Relaxed structures from a DFT study of the etch step (*N)2(*NH)SiCl + HF(g) → (*N)(*NH)SiClF + *NH (HF breaking the Si-N back bond (to *N)) on β-Si3N4(0001) with 6.0 NH2 and 6.0 NH per nm²

They can include metastable forms, forms that only their symmetry keeps from distorting, and reference structures, such as a clean host or a free molecule. Many lattices were held, and may come from another functional. Learned potentials proposed many of the starting structures, and made any amorphous part.

A slab (1 Cl, 1 F, 44 H, 68 N and 45 Si atoms), relaxed in r2SCAN+rVV10 with the first 60 atoms held:
159
Lattice="13.1581 0 0 -6.5791 11.3953 0 0 0 22.5" pbc="T T F"
H 10.907 0.976 6
H 6.859 1.361 6
H 1.971 1.461 6
H 4.328 4.775 6
H 0.28 5.159 6
H 8.55 5.26 6
H -2.251 8.573 6
H 6.859 8.958 6
H 1.971 9.058 6
H 4.546 1.866 6.36
H -0.657 2.727 6.36
H 9.269 3.005 6.359
H -2.033 5.664 6.36
H 5.922 6.525 6.36
H 2.689 6.803 6.359
H 4.546 9.463 6.36
H -0.657 10.323 6.36
H -3.89 10.602 6.359
N 8.772 0 7.197
Si 10.487 0.212 7.197
Si 7.731 1.379 7.197
Si 1.52 2.207 7.197
N -0.203 2.392 7.197
N 4.609 2.426 7.197
N 8.752 2.779 7.197
N 2.193 3.798 7.197
Si 3.908 4.011 7.197
Si 1.152 5.177 7.197
Si 8.099 6.006 7.197
N -1.97 6.225 7.197
N 6.376 6.191 7.197
N 2.173 6.577 7.197
N -4.386 7.597 7.197
Si -2.672 7.809 7.197
Si 7.731 8.975 7.197
Si 1.52 9.804 7.197
N -0.203 9.989 7.197
N 4.609 10.023 7.197
N -4.406 10.375 7.197
N 4.386 0 8.649
N 10.985 1.02 8.649
N 1.97 1.372 8.649
N 6.783 1.406 8.649
Si 5.059 1.591 8.649
Si -1.152 2.42 8.649
Si 9.251 3.586 8.649
N -2.193 3.799 8.649
N 4.406 4.818 8.649
N 0.203 5.205 8.649
N 8.549 5.171 8.649
Si -1.52 5.389 8.649
Si 5.427 6.218 8.649
Si 2.672 7.384 8.649
N 4.386 7.597 8.649
N -2.173 8.617 8.649
N 1.97 8.969 8.649
N 6.782 9.003 8.649
Si 5.059 9.188 8.649
Si -1.152 10.017 8.649
Si -3.908 11.183 8.649
N 8.773 -0.001 10.131
Si 10.494 0.199 10.102
Si 7.739 1.389 10.101
Si 1.507 2.21 10.099
N -0.217 2.388 10.097
N 4.615 2.414 10.094
N 8.761 2.79 10.093
N 2.191 3.8 10.149
Si 3.915 4 10.103
Si 1.157 5.194 10.104
Si 8.085 6.006 10.101
N -1.96 6.211 10.091
N 6.359 6.185 10.092
N 2.18 6.591 10.094
N -4.385 7.597 10.128
Si -2.664 7.797 10.102
Si 7.737 8.986 10.101
Si 1.506 9.804 10.102
N -0.218 9.99 10.093
N 4.617 10.01 10.092
N -4.405 10.395 10.092
N 6.791 9.006 11.548
N 4.388 0.001 11.643
N 10.992 0.999 11.558
N 1.964 1.385 11.565
N 6.796 1.42 11.555
Si 5.077 1.584 11.551
Si -1.17 2.406 11.554
Si 9.244 3.601 11.554
N -2.193 3.797 11.645
N 4.405 4.801 11.559
N 0.215 5.218 11.56
N 8.53 5.172 11.552
Si -1.51 5.386 11.554
Si 5.416 6.21 11.554
Si 2.668 7.402 11.555
N 4.385 7.597 11.642
N -2.165 8.599 11.552
N 1.949 8.972 11.556
Si 5.075 9.184 11.553
Si -1.163 10.003 11.555
Si -3.907 11.189 11.554
N -0.158 2.434 12.939
N 4.55 2.457 12.923
N 8.754 2.723 12.934
N 6.429 6.231 12.925
N -2.041 6.253 12.922
N 2.184 6.518 12.934
N -0.157 10.016 12.935
N 4.561 10.048 12.932
N -4.405 10.299 12.903
Si 10.477 0.224 13.024
Si 7.725 1.363 13.019
Si 1.521 2.229 12.995
Si 3.921 4.04 13.037
Si 1.122 5.188 13.036
Si 8.12 6.008 13.016
Si -2.69 7.834 13.018
Si 7.717 8.956 13.015
Si 1.537 9.804 13.022
N 8.77 -0.001 13.182
N 8.768 7.596 13.179
N 2.194 3.809 13.27
H 9.511 2.681 13.619
H -0.501 3.106 13.629
H -2.47 5.621 13.601
H 2.936 6.485 13.624
H 6.094 6.917 13.605
H 4.168 9.414 13.628
H -0.515 10.669 13.631
H 4.325 1.835 13.694
H -3.742 10.362 13.671
N 10.919 1.128 14.425
N 6.726 1.311 14.43
N 4.407 4.933 14.413
N 0.09 5.136 14.405
N 8.677 5.172 14.419
N -2.233 8.715 14.428
N 6.718 8.889 14.421
N 2.095 8.971 14.425
H 5.382 5.185 14.485
H -0.623 5.851 14.452
H 11.901 1.302 14.592
H 6.153 2.119 14.633
H 8.372 4.219 14.557
H 1.778 8.023 14.577
H -1.25 8.894 14.579
H 6.09 9.669 14.566
Cl 1.992 1.233 14.771
H 2.186 3.811 15.104
H 10.455 0.838 15.276
H 7.209 1.004 15.264
H 3.982 4.728 15.307
H 0.529 4.976 15.303
H 8.628 5.706 15.277
H -2.69 8.418 15.28
H 7.231 8.685 15.269
H 2.075 9.509 15.281
F 2.209 4.05 16.035

A slab (1 Cl, 1 F, 44 H, 68 N and 45 Si atoms), relaxed in r2SCAN+rVV10 with the first 60 atoms held:
159
Lattice="13.1581 0 0 -6.5791 11.3953 0 0 0 22.5" pbc="T T F"
H 10.907 0.976 6
H 6.859 1.361 6
H 1.971 1.461 6
H 4.328 4.775 6
H 0.28 5.159 6
H 8.55 5.26 6
H -2.251 8.573 6
H 6.859 8.958 6
H 1.971 9.058 6
H 4.546 1.866 6.36
H -0.657 2.727 6.36
H 9.269 3.005 6.359
H -2.033 5.664 6.36
H 5.922 6.525 6.36
H 2.689 6.803 6.359
H 4.546 9.463 6.36
H -0.657 10.323 6.36
H -3.89 10.602 6.359
N 8.772 0 7.197
Si 10.487 0.212 7.197
Si 7.731 1.379 7.197
Si 1.52 2.207 7.197
N -0.203 2.392 7.197
N 4.609 2.426 7.197
N 8.752 2.779 7.197
N 2.193 3.798 7.197
Si 3.908 4.011 7.197
Si 1.152 5.177 7.197
Si 8.099 6.006 7.197
N -1.97 6.225 7.197
N 6.376 6.191 7.197
N 2.173 6.577 7.197
N -4.386 7.597 7.197
Si -2.672 7.809 7.197
Si 7.731 8.975 7.197
Si 1.52 9.804 7.197
N -0.203 9.989 7.197
N 4.609 10.023 7.197
N -4.406 10.375 7.197
N 4.386 0 8.649
N 10.985 1.02 8.649
N 1.97 1.372 8.649
N 6.783 1.406 8.649
Si 5.059 1.591 8.649
Si -1.152 2.42 8.649
Si 9.251 3.586 8.649
N -2.193 3.799 8.649
N 4.406 4.818 8.649
N 0.203 5.205 8.649
N 8.549 5.171 8.649
Si -1.52 5.389 8.649
Si 5.427 6.218 8.649
Si 2.672 7.384 8.649
N 4.386 7.597 8.649
N -2.173 8.617 8.649
N 1.97 8.969 8.649
N 6.782 9.003 8.649
Si 5.059 9.188 8.649
Si -1.152 10.017 8.649
Si -3.908 11.183 8.649
Si 10.491 0.198 10.106
Si 7.74 1.387 10.101
Si 1.509 2.208 10.098
N -0.216 2.388 10.1
N 4.617 2.412 10.099
N 8.756 2.793 10.095
N 2.193 3.799 10.127
Si 3.915 3.998 10.1
Si 1.162 5.189 10.09
Si 8.089 6.009 10.105
N -1.961 6.215 10.091
N 6.361 6.184 10.093
N 2.179 6.591 10.097
N -4.383 7.599 10.117
Si -2.666 7.801 10.101
Si 7.738 8.985 10.1
Si 1.504 9.806 10.101
N -0.221 9.989 10.096
N 4.619 10.009 10.093
N -4.403 10.395 10.096
N 2.192 11.394 10.12
Si -1.18 2.398 11.55
Si 9.241 3.613 11.55
N 0.209 5.21 11.544
Si -1.517 5.382 11.544
N 6.797 8.993 11.547
N 10.978 0.998 11.561
N 1.972 1.388 11.565
N 6.801 1.416 11.558
Si 5.083 1.582 11.556
N 10.962 3.797 11.629
N 4.399 4.804 11.556
N 8.538 5.187 11.56
Si 5.416 6.206 11.553
Si 2.67 7.412 11.553
N 4.385 7.595 11.645
N -2.165 8.595 11.557
N 1.951 8.976 11.554
Si 5.083 9.181 11.553
Si -1.16 9.999 11.563
Si -3.91 11.189 11.561
N -2.19 11.393 11.657
N -0.162 2.421 12.929
N 4.57 2.46 12.935
N 8.753 2.731 12.929
N 6.406 6.195 12.94
N -1.994 6.253 12.935
N 2.167 6.535 12.94
N -0.151 10.001 12.944
N 4.588 10.048 12.93
N -4.428 10.314 12.919
Si 10.489 0.211 13.047
Si 7.737 1.364 13.02
Si 1.513 2.24 12.988
Si 3.908 4.03 13.022
Si 1.161 5.165 12.966
Si 8.1 6.005 13.045
Si -2.684 7.823 13.024
Si 7.72 8.945 13.019
Si 1.549 9.811 13.024
N 8.776 0.006 13.156
N 2.191 3.807 13.157
N -4.38 7.585 13.155
H 2.928 6.478 13.619
H 6.069 6.87 13.629
H 4.234 9.417 13.648
H -0.503 10.66 13.639
H 4.337 1.837 13.702
H 9.365 2.929 13.714
H -2.261 5.606 13.672
H -3.771 10.384 13.691
H -0.658 2.756 13.75
N 6.755 1.31 14.442
N 4.309 4.913 14.447
N -2.242 8.693 14.44
N 6.733 8.844 14.426
N 2.126 9.006 14.429
N 11.034 0.852 14.541
N 8.404 5.213 14.537
N 0.186 5.252 14.471
H 7.997 4.29 14.613
H 5.279 5.159 14.597
H -0.203 6.191 14.556
H 1.848 8.062 14.643
H -1.276 8.932 14.609
H 12.039 0.845 14.667
H 6.169 2.106 14.654
H -0.895 4.505 14.706
H 6.127 9.618 14.658
Cl 1.991 1.327 14.812
H 10.677 1.717 14.927
F -1.833 3.966 14.915
H 9.326 5.188 14.954
H 7.209 8.488 15.245
H 7.247 0.995 15.269
H 3.888 4.547 15.292
H 0.812 5.093 15.259
H -2.74 8.456 15.286
H 2.272 9.574 15.251

A slab (1 Cl, 1 F, 44 H, 68 N and 45 Si atoms), relaxed in r2SCAN+rVV10 with the first 60 atoms held:
159
Lattice="13.1581 0 0 -6.5791 11.3953 0 0 0 22.5" pbc="T T F"
H 10.907 0.976 6
H 6.859 1.361 6
H 1.971 1.461 6
H 4.328 4.775 6
H 0.28 5.159 6
H 8.55 5.26 6
H -2.251 8.573 6
H 6.859 8.958 6
H 1.971 9.058 6
H 4.546 1.866 6.36
H -0.657 2.727 6.36
H 9.269 3.005 6.359
H -2.033 5.664 6.36
H 5.922 6.525 6.36
H 2.689 6.803 6.359
H 4.546 9.463 6.36
H -0.657 10.323 6.36
H -3.89 10.602 6.359
N 8.772 0 7.197
Si 10.487 0.212 7.197
Si 7.731 1.379 7.197
Si 1.52 2.207 7.197
N -0.203 2.392 7.197
N 4.609 2.426 7.197
N 8.752 2.779 7.197
N 2.193 3.798 7.197
Si 3.908 4.011 7.197
Si 1.152 5.177 7.197
Si 8.099 6.006 7.197
N -1.97 6.225 7.197
N 6.376 6.191 7.197
N 2.173 6.577 7.197
N -4.386 7.597 7.197
Si -2.672 7.809 7.197
Si 7.731 8.975 7.197
Si 1.52 9.804 7.197
N -0.203 9.989 7.197
N 4.609 10.023 7.197
N -4.406 10.375 7.197
N 4.386 0 8.649
N 10.985 1.02 8.649
N 1.97 1.372 8.649
N 6.783 1.406 8.649
Si 5.059 1.591 8.649
Si -1.152 2.42 8.649
Si 9.251 3.586 8.649
N -2.193 3.799 8.649
N 4.406 4.818 8.649
N 0.203 5.205 8.649
N 8.549 5.171 8.649
Si -1.52 5.389 8.649
Si 5.427 6.218 8.649
Si 2.672 7.384 8.649
N 4.386 7.597 8.649
N -2.173 8.617 8.649
N 1.97 8.969 8.649
N 6.782 9.003 8.649
Si 5.059 9.188 8.649
Si -1.152 10.017 8.649
Si -3.908 11.183 8.649
N 8.773 0.012 10.132
Si 10.495 0.209 10.109
Si 7.734 1.398 10.104
Si 1.506 2.214 10.094
N -0.221 2.409 10.114
N 4.598 2.412 10.092
N 8.765 2.793 10.097
Si 3.905 4.004 10.108
Si 1.154 5.195 10.118
Si 8.078 5.992 10.105
N -1.96 6.21 10.092
N 6.352 6.167 10.099
N 2.18 6.593 10.088
N 8.77 7.575 10.128
Si -2.67 7.795 10.099
Si 7.746 8.966 10.093
Si 1.508 9.816 10.096
N -0.216 9.993 10.092
N 4.62 10.02 10.092
N -4.356 10.33 10.071
N 2.188 3.799 10.15
N 1.875 1.274 11.483
Si 2.689 7.425 11.526
N -2.178 8.607 11.549
N 1.964 8.99 11.543
N 6.801 9.01 11.542
Si 5.088 9.185 11.543
Si -3.882 11.149 11.531
N 4.395 0.007 11.642
N 10.999 1.007 11.578
N 6.784 1.443 11.557
Si 5.061 1.603 11.558
Si -1.154 2.422 11.575
Si 9.249 3.602 11.558
N 4.37 4.801 11.575
N 0.217 5.244 11.582
N 8.526 5.166 11.559
Si -1.507 5.396 11.56
Si 5.404 6.194 11.562
N 4.402 7.605 11.62
Si -1.162 10.004 11.551
N -2.188 3.802 11.658
H 0.982 0.992 11.89
N 4.486 2.462 12.92
N 8.756 2.716 12.936
N 6.414 6.204 12.936
N -2.065 6.26 12.916
N 2.22 6.568 12.899
N -0.16 10.003 12.93
N 4.573 10.044 12.931
N -4.437 10.323 12.909
Si 10.462 0.202 13.026
Si 7.713 1.362 13.017
Si 8.108 6.006 13.019
Si -2.704 7.843 13.017
Si 7.712 8.96 13.018
Si 1.532 9.795 13.017
N -0.227 2.349 13.053
Si 3.839 4.04 13.052
Si 1.114 5.304 13.081
N 8.755 7.597 13.179
N 2.178 11.393 13.169
N 2.115 3.897 13.346
H 4.096 1.806 13.588
H -2.471 5.628 13.607
H 2.93 6.582 13.627
H 6.064 6.862 13.633
H 4.182 9.402 13.622
H -0.516 10.65 13.633
H 9.472 2.748 13.657
H -3.836 10.473 13.713
H -0.967 2.351 13.763
Si 1.252 2.55 13.855
F 2.22 1.323 14.188
N 6.7 1.309 14.411
N 4.342 4.916 14.444
N 8.665 5.172 14.429
H -0.61 6.141 14.419
N -2.24 8.711 14.431
N 6.716 8.883 14.427
N 2.088 8.974 14.429
N 10.892 1.028 14.497
H 6.03 2.053 14.546
N 0.22 5.571 14.505
H 8.3 4.244 14.591
H 5.323 5.086 14.606
H 1.73 8.046 14.618
H -1.255 8.873 14.587
H 6.073 9.645 14.589
H 11.802 0.869 14.914
H 10.187 0.943 15.217
H 0.116 4.855 15.207
H 7.14 1.036 15.279
H 3.827 4.734 15.294
H 8.633 5.726 15.275
H -2.702 8.416 15.28
H 7.225 8.656 15.272
H 2.084 9.54 15.267
Cl 0.59 2.707 15.877

A slab (1 Cl, 1 F, 44 H, 68 N and 45 Si atoms), relaxed in r2SCAN+rVV10 with the first 60 atoms held:
159
Lattice="13.1581 0 0 -6.5791 11.3953 0 0 0 22.5" pbc="T T F"
H 10.907 0.976 6
H 6.859 1.361 6
H 1.971 1.461 6
H 4.328 4.775 6
H 0.28 5.159 6
H 8.55 5.26 6
H -2.251 8.573 6
H 6.859 8.958 6
H 1.971 9.058 6
H 4.546 1.866 6.36
H -0.657 2.727 6.36
H 9.268 3.005 6.359
H -2.033 5.664 6.36
H 5.922 6.525 6.36
H 2.69 6.803 6.359
H 4.546 9.463 6.36
H -0.657 10.323 6.36
H -3.89 10.602 6.359
N 8.772 0 7.197
Si 10.487 0.212 7.197
Si 7.731 1.378 7.197
Si 1.52 2.207 7.197
N -0.203 2.392 7.197
N 4.609 2.426 7.197
N 8.752 2.779 7.197
N 2.193 3.798 7.197
Si 3.908 4.011 7.197
Si 1.152 5.177 7.197
Si 8.099 6.006 7.197
N -1.97 6.225 7.197
N 6.376 6.19 7.197
N 2.173 6.577 7.197
N -4.386 7.597 7.197
Si -2.672 7.809 7.197
Si 7.731 8.975 7.197
Si 1.52 9.804 7.197
N -0.203 9.989 7.197
N 4.609 10.023 7.197
N -4.406 10.375 7.197
N 4.386 0 8.649
N 10.985 1.02 8.649
N 1.97 1.372 8.649
N 6.782 1.406 8.649
Si 5.059 1.591 8.649
Si -1.152 2.42 8.649
Si 9.251 3.586 8.649
N -2.193 3.798 8.649
N 4.406 4.818 8.649
N 0.203 5.205 8.649
N 8.549 5.171 8.649
Si -1.52 5.39 8.649
Si 5.427 6.218 8.649
Si 2.672 7.384 8.649
N 4.386 7.597 8.649
N -2.173 8.617 8.649
N 1.97 8.969 8.649
N 6.782 9.003 8.649
Si 5.059 9.188 8.649
Si -1.152 10.017 8.649
Si -3.908 11.183 8.649
N 8.773 0.012 10.133
Si 10.495 0.21 10.11
Si 7.734 1.398 10.104
Si 1.506 2.215 10.094
N -0.221 2.41 10.114
N 4.598 2.412 10.092
N 8.765 2.792 10.097
Si 3.905 4.004 10.109
Si 1.153 5.195 10.118
Si 8.078 5.992 10.105
N -1.96 6.211 10.093
N 6.352 6.166 10.1
N 2.181 6.593 10.088
N 8.77 7.575 10.129
Si -2.67 7.795 10.099
Si 7.746 8.965 10.093
Si 1.508 9.815 10.097
N -0.217 9.993 10.092
N 4.621 10.021 10.092
N -4.356 10.33 10.072
N 2.187 3.799 10.151
N 1.875 1.273 11.481
Si 2.689 7.425 11.526
N -2.178 8.607 11.55
N 1.964 8.99 11.544
N 6.801 9.009 11.542
Si 5.089 9.185 11.543
Si -3.883 11.149 11.531
N 4.394 0.007 11.643
N 10.998 1.007 11.579
N 6.783 1.444 11.557
Si 5.06 1.602 11.558
Si -1.153 2.422 11.576
Si 9.249 3.601 11.558
N 4.369 4.801 11.576
N 0.217 5.244 11.583
N 8.526 5.165 11.559
Si -1.507 5.396 11.56
Si 5.404 6.194 11.562
N 4.402 7.605 11.62
Si -1.163 10.004 11.551
N -2.187 3.801 11.659
H 0.985 1.003 11.902
N 4.483 2.462 12.919
N 8.756 2.716 12.936
N 6.414 6.204 12.936
N -2.066 6.26 12.916
N 2.221 6.567 12.898
N -0.16 10.002 12.93
N 4.573 10.043 12.931
N -4.44 10.324 12.911
Si 10.461 0.201 13.026
Si 7.712 1.362 13.018
Si 8.108 6.006 13.018
Si -2.704 7.843 13.018
Si 7.711 8.96 13.019
Si 1.531 9.794 13.017
N -0.228 2.346 13.055
Si 3.838 4.039 13.053
Si 1.114 5.306 13.081
N 8.755 7.597 13.18
N 2.177 11.393 13.17
N 2.113 3.898 13.349
H 4.095 1.805 13.588
H -2.471 5.628 13.607
H 2.932 6.581 13.627
H 6.065 6.863 13.632
H 4.182 9.401 13.622
H -0.519 10.646 13.634
H 9.473 2.749 13.656
H -3.838 10.476 13.715
H -0.971 2.331 13.763
Si 1.248 2.553 13.862
F 2.216 1.326 14.195
N 6.699 1.311 14.411
N 4.343 4.914 14.444
N 8.664 5.173 14.429
H -0.609 6.149 14.412
N -2.24 8.709 14.432
N 6.715 8.882 14.427
N 2.084 8.972 14.429
N 10.896 1.023 14.497
H 6.027 2.054 14.545
N 0.221 5.579 14.505
H 8.297 4.245 14.593
H 5.325 5.084 14.602
H 1.726 8.042 14.613
H -1.254 8.865 14.593
H 6.073 9.644 14.591
H 11.802 0.853 14.917
H 10.187 0.96 15.216
H 0.108 4.863 15.206
H 7.134 1.035 15.28
H 3.831 4.732 15.296
H 8.632 5.728 15.275
H -2.707 8.415 15.28
H 7.222 8.651 15.272
H 2.072 9.534 15.27
Cl 0.583 2.714 15.88

A slab (1 Cl, 1 F, 44 H, 68 N and 45 Si atoms), relaxed in r2SCAN+rVV10 with the first 60 atoms held:
159
Lattice="13.1581 0 0 -6.5791 11.3953 0 0 0 22.5" pbc="T T F"
H 10.907 0.976 6
H 6.859 1.361 6
H 1.971 1.461 6
H 4.328 4.775 6
H 0.28 5.159 6
H 8.55 5.26 6
H -2.251 8.573 6
H 6.859 8.958 6
H 1.971 9.058 6
H 4.546 1.866 6.36
H -0.657 2.727 6.36
H 9.269 3.005 6.359
H -2.033 5.664 6.36
H 5.922 6.525 6.36
H 2.689 6.803 6.359
H 4.546 9.463 6.36
H -0.657 10.323 6.36
H -3.89 10.602 6.359
N 8.772 0 7.197
Si 10.487 0.212 7.197
Si 7.731 1.379 7.197
Si 1.52 2.207 7.197
N -0.203 2.392 7.197
N 4.609 2.426 7.197
N 8.752 2.779 7.197
N 2.193 3.798 7.197
Si 3.908 4.011 7.197
Si 1.152 5.177 7.197
Si 8.099 6.006 7.197
N -1.97 6.225 7.197
N 6.376 6.191 7.197
N 2.173 6.577 7.197
N -4.386 7.597 7.197
Si -2.672 7.809 7.197
Si 7.731 8.975 7.197
Si 1.52 9.804 7.197
N -0.203 9.989 7.197
N 4.609 10.023 7.197
N -4.406 10.375 7.197
N 4.386 0 8.649
N 10.985 1.02 8.649
N 1.97 1.372 8.649
N 6.783 1.406 8.649
Si 5.059 1.591 8.649
Si -1.152 2.42 8.649
Si 9.251 3.586 8.649
N -2.193 3.799 8.649
N 4.406 4.818 8.649
N 0.203 5.205 8.649
N 8.549 5.171 8.649
Si -1.52 5.389 8.649
Si 5.427 6.218 8.649
Si 2.672 7.384 8.649
N 4.386 7.597 8.649
N -2.173 8.617 8.649
N 1.97 8.969 8.649
N 6.782 9.003 8.649
Si 5.059 9.188 8.649
Si -1.152 10.017 8.649
Si -3.908 11.183 8.649
N 8.775 -0.001 10.128
Si 10.494 0.198 10.102
Si 7.742 1.389 10.1
Si 1.508 2.21 10.097
N -0.218 2.384 10.097
N 4.617 2.415 10.095
N 8.763 2.791 10.093
N 2.19 3.798 10.122
Si 3.911 4.001 10.102
Si 1.156 5.19 10.101
Si 8.088 6.007 10.103
N -1.964 6.209 10.094
N 6.361 6.192 10.096
N 2.177 6.591 10.092
N -4.386 7.6 10.129
Si -2.664 7.796 10.103
Si 7.737 8.986 10.1
Si 1.505 9.806 10.101
N -0.218 9.99 10.093
N 4.617 10.008 10.094
N -4.404 10.393 10.093
Si -3.899 11.196 11.549
N 4.394 0.005 11.64
N 10.998 0.99 11.561
N 1.963 1.379 11.561
N 6.802 1.417 11.555
Si 5.085 1.59 11.552
Si -1.166 2.401 11.556
Si 9.248 3.604 11.554
N -2.19 3.793 11.646
N 4.4 4.805 11.554
N 0.212 5.218 11.552
N 8.543 5.179 11.553
Si -1.508 5.385 11.558
Si 5.412 6.205 11.554
Si 2.659 7.4 11.554
N 4.377 7.593 11.641
N -2.163 8.596 11.556
N 1.948 8.975 11.555
N 6.788 9.015 11.558
Si 5.066 9.176 11.552
Si -1.163 10.003 11.555
N -0.159 2.413 12.943
N 4.577 2.466 12.929
N 8.762 2.722 12.933
N -2.016 6.248 12.94
N 6.424 6.207 12.918
N 2.162 6.532 12.938
N -0.163 10.016 12.94
N 4.547 10.025 12.948
N -4.379 10.307 12.909
Si 10.476 0.219 13.025
Si 7.73 1.365 13.019
Si 1.527 2.247 12.982
Si 3.907 4.034 13.027
Si 1.136 5.17 13.016
Si 8.114 5.998 13.027
Si -2.68 7.822 13.023
Si 7.753 8.959 12.992
Si 1.529 9.804 13.02
N 2.196 3.81 13.141
N 8.771 7.591 13.167
N 2.192 11.391 13.18
H 9.514 2.687 13.622
H -0.497 3.091 13.629
H -2.436 5.624 13.632
H 2.918 6.486 13.623
H 4.048 9.396 13.584
H -3.68 10.335 13.648
H -0.516 10.677 13.632
H 4.357 1.849 13.704
H 5.998 6.585 13.76
H 5.968 9.665 14.288
N 10.926 1.115 14.427
N 6.736 1.31 14.434
N 0.148 5.061 14.421
N 8.661 5.179 14.441
N -2.248 8.714 14.437
N 2.103 8.974 14.419
H 8.362 4.216 14.526
N 4.288 4.905 14.454
N 6.801 9.099 14.482
H 11.907 1.302 14.581
H 6.175 2.125 14.64
H -0.529 5.789 14.601
H 1.799 8.022 14.568
H -1.267 8.901 14.588
Cl 2.018 1.313 14.801
H 5.22 5.156 14.752
H 7.361 9.631 15.147
H 6.492 7.911 15.184
H 10.473 0.819 15.282
H 7.229 1.005 15.265
H 3.702 4.701 15.252
H 0.614 4.755 15.265
H 8.394 5.695 15.275
H -2.691 8.375 15.282
H 2.09 9.509 15.277
F 6.308 7.004 15.683

A slab (1 Cl, 43 H, 68 N and 45 Si atoms), relaxed in r2SCAN+rVV10 with the first 60 atoms held:
157
Lattice="13.1581 0 0 -6.5791 11.3953 0 0 0 22.5" pbc="T T F"
H 10.907 0.976 6
H 6.859 1.361 6
H 1.971 1.461 6
H 4.328 4.775 6
H 0.28 5.159 6
H 8.55 5.26 6
H -2.251 8.573 6
H 6.859 8.958 6
H 1.971 9.058 6
H 4.546 1.866 6.36
H -0.657 2.727 6.36
H 9.269 3.005 6.359
H -2.033 5.664 6.36
H 5.922 6.525 6.36
H 2.689 6.803 6.359
H 4.546 9.463 6.36
H -0.657 10.323 6.36
H -3.89 10.602 6.359
N 8.772 0 7.197
Si 10.487 0.212 7.197
Si 7.731 1.379 7.197
Si 1.52 2.207 7.197
N -0.203 2.392 7.197
N 4.609 2.426 7.197
N 8.752 2.779 7.197
N 2.193 3.798 7.197
Si 3.908 4.011 7.197
Si 1.152 5.177 7.197
Si 8.099 6.006 7.197
N -1.97 6.225 7.197
N 6.376 6.191 7.197
N 2.173 6.577 7.197
N -4.386 7.597 7.197
Si -2.672 7.809 7.197
Si 7.731 8.975 7.197
Si 1.52 9.804 7.197
N -0.203 9.989 7.197
N 4.609 10.023 7.197
N -4.406 10.375 7.197
N 4.386 0 8.649
N 10.985 1.02 8.649
N 1.97 1.372 8.649
N 6.783 1.406 8.649
Si 5.059 1.591 8.649
Si -1.152 2.42 8.649
Si 9.251 3.586 8.649
N -2.193 3.799 8.649
N 4.406 4.818 8.649
N 0.203 5.205 8.649
N 8.549 5.171 8.649
Si -1.52 5.389 8.649
Si 5.427 6.218 8.649
Si 2.672 7.384 8.649
N 4.386 7.597 8.649
N -2.173 8.617 8.649
N 1.97 8.969 8.649
N 6.782 9.003 8.649
Si 5.059 9.188 8.649
Si -1.152 10.017 8.649
Si -3.908 11.183 8.649
N 8.773 0 10.128
Si 10.493 0.199 10.101
Si 7.74 1.389 10.1
Si 1.508 2.211 10.097
N -0.218 2.388 10.097
N 4.615 2.413 10.095
N 8.761 2.791 10.094
N 2.192 3.8 10.125
Si 3.913 4.001 10.1
Si 1.158 5.192 10.1
Si 8.086 6.007 10.101
N -1.964 6.21 10.093
N 6.361 6.189 10.094
N 2.181 6.591 10.095
N -4.385 7.597 10.127
Si -2.665 7.797 10.102
Si 7.737 8.985 10.101
Si 1.505 9.805 10.101
N -0.22 9.99 10.094
N 4.618 10.01 10.094
N -4.404 10.392 10.093
N 4.386 0.001 11.648
N 10.988 1.001 11.556
N 1.962 1.38 11.562
N 6.796 1.416 11.554
Si 5.078 1.584 11.552
Si -1.169 2.405 11.554
Si 9.245 3.602 11.555
N -2.192 3.798 11.649
N 4.41 4.803 11.552
N 0.213 5.22 11.552
N 8.531 5.174 11.555
Si -1.507 5.388 11.557
Si 5.417 6.208 11.556
Si 2.667 7.403 11.556
N 4.385 7.596 11.647
N -2.168 8.599 11.554
N 1.952 8.975 11.555
N 6.792 9.003 11.55
Si 5.075 9.182 11.555
Si -1.164 10.003 11.557
Si -3.91 11.189 11.556
N -0.163 2.415 12.943
N 4.567 2.461 12.929
N 8.753 2.725 12.936
N 6.418 6.211 12.941
N -2.015 6.255 12.936
N 2.167 6.532 12.939
N -0.157 10.014 12.936
N 4.564 10.05 12.934
N -4.416 10.312 12.916
Si 10.477 0.224 13.021
Si 7.726 1.363 13.016
Si 1.522 2.247 12.982
Si 3.9 4.032 13.015
Si 1.137 5.174 13.015
Si 8.115 6.005 13.019
Si -2.686 7.829 13.021
Si 7.719 8.957 13.016
Si 1.537 9.805 13.02
N 2.193 3.811 13.143
N 8.771 0 13.181
N 8.769 7.593 13.177
H 9.51 2.68 13.619
H -0.504 3.09 13.631
H -2.43 5.623 13.622
H 2.919 6.489 13.629
H 6.083 6.896 13.621
H 4.169 9.416 13.63
H -0.512 10.67 13.631
H 4.315 1.838 13.689
H -3.751 10.375 13.682
N 10.916 1.127 14.427
N 6.729 1.307 14.431
N 4.321 4.915 14.433
N 0.148 5.071 14.422
N 8.68 5.172 14.424
N -2.241 8.718 14.432
N 6.718 8.883 14.423
N 2.096 8.977 14.428
H 11.901 1.297 14.587
H 6.143 2.109 14.62
H 8.369 4.22 14.56
H 5.296 5.138 14.578
H -0.521 5.807 14.597
H 1.78 8.028 14.576
H -1.258 8.898 14.585
H 6.094 9.667 14.567
Cl 2.018 1.324 14.804
H 10.461 0.816 15.276
H 7.225 1.024 15.267
H 3.878 4.588 15.282
H 0.622 4.775 15.265
H 8.62 5.709 15.28
H -2.7 8.418 15.282
H 7.238 8.686 15.27
H 2.06 9.519 15.281
